Calculations on the (100) surface of YbCeSe3 [Cmcm] (4.0 Å film) with DFT (r2SCAN) yield a γ_surf of 0.51 J m-2.